Calculations on MgCuZnCdSe4 (space group I-4) with HISS yield a computed band gap of 0.00 eV.
With r2SCANh, we obtain for CdMgS2 (space group Pmn2_1) (uniaxial strain ∥ [001]: +2.4%) a computed smallest direct gap of 3.040 eV.
With DFT-LDA, we obtain for H2InI5 (space group P1) an electron effective mass of 1.03 electron masses.
Calculations on Ag2CdZrS4 (space group I-42m) with HSE yield a volume of 24.9 Å³ per atom.
With PET-OMAD-S+D3(BJ) (machine-learned potential), we obtain for MgCu2In2S5 (space group Cm) a lowest optical phonon at the zone centre (negative if imaginary) of 40.92 cm⁻¹.
With HSE, we obtain for Ca5VO6 (space group C2/m) (uniaxial strain ∥ [010]: +1%) (remark: not the ground state) a lowest optical phonon at the zone centre (negative if imaginary) of 183.8 cm⁻¹.
Calculations on Ir2AlGa (space group Fm-3m) with r²SCAN yield an electron-phonon coupling constant λ of 0.168 and an electrons' mean free path at 300 K of 43.07 nm.
With OFR2, we obtain for TiSnSe4 (space group C2/m) (-1.2% (100) biaxial strain) a density of states within about 0.2 eV of the Fermi level of 0.348 states/eV per atom.
Calculations on CaAl2SiSn (space group P3m1) (on the lattice of SrAl2SiSn) with r²SCAN (remark: doubtful) yield a phonon-limited resistivity at 300 K of 93.8 μΩ cm.
Calculations on PtAg3 (space group Pm-3m) (at 4 GPa) with DFT-LDA (remark: without LO-TO splitting) yield a highest zone-center phonon of 208 cm⁻¹.
Calculations on CuV2O6 (space group P-1) (uniaxial strain ∥ [001]: -1%) with HSE yield a longest distance from V to its first shell of neighbours of 1.967 Å and a mean transverse strain of 0.148 %.
Calculations on CaHfIr2Al (space group I-4m2) with HSE yield a density of states within about 0.2 eV of the Fermi level of 0.372 states/eV per atom.
With N12, we obtain for CsZnAgSe2 (space group Cmme) an electron effective mass of 0.25 electron masses.
Calculations on TlSeO3F (space group P2_1/m) with r²SCAN yield an electron effective mass of 0.60 electron masses.
With Hartree-Fock, we obtain for Ca2In2S5 (space group P-3m1) a computed smallest direct gap of 8.118 eV.
Calculations on ScAu2Sb (space group I4/mmm) with GGA-PBEsol yield a lowest optical phonon at the zone centre (negative if imaginary) of 55.43 cm⁻¹, a resistivity from phonons at 300 K (in the basal plane) of 26.66 μΩ cm, a resistivity from phonons at 300 K (along c) of 15.60 μΩ cm, an electron-phonon coupling constant λ of 0.602 and an electrons' mean free path at 300 K of 6.136 nm.
With HSE, we obtain for Sc5Al3N8 (space group Immm) a computed smallest direct gap of 1.542 eV.
Calculations on SrSnN2O8 (space group C2/m) with r²SCAN yield a lowest optical phonon at the zone centre (negative if imaginary) of -113.5 cm⁻¹, a mean electronic relative permittivity of 3.206 and a long-wavelength refractive index (mean over directions) of 1.791.
With HSE, we obtain for Ba2SrCaS4 (space group P2/m) (+2.25% strain along [100], no Poisson relaxation) a computed band gap of 3.14 eV.
Calculations on Sr3SbBr3 (space group Pm-3m) with PET-OMAD-S+D3(BJ) (machine-learned potential) yield a shear modulus (Hill average) of 17.94 GPa, a Young's modulus (Hill average) of 45.22 GPa, an elastic constant C11 of 81.74 GPa, an elastic constant C12 of 6.22 GPa, an elastic constant C44 of 10.34 GPa and a Poisson's ratio (Hill average) of 0.260.
With SevenNet-l3i5 (machine-learned potential), we obtain for MgHfAs2 (space group R-3m) a shear modulus (Hill average) of 33.33 GPa, a Young's modulus (Hill average) of 87.44 GPa, an elastic constant C11 of 122.6 GPa, an elastic constant C12 of 47.40 GPa, an elastic constant C13 of 56.02 GPa and an elastic constant C33 of 134.9 GPa.
Calculations on LaRu2Ga2C (space group P4/mmm) with DFT-LDA (remark: doubtful: it includes the strain energy of another functional's geometry) yield a formation energy of -0.43 eV per atom.
Calculations on Zr2CSi (space group P6_3/mmc) with LDA (VWN) yield a density of states within about 0.2 eV of the Fermi level of 0.372 states/eV per atom.
With HSE06+D3(BJ), we obtain for LiGaSSe (space group R3m) a formation energy of -0.77 eV per atom.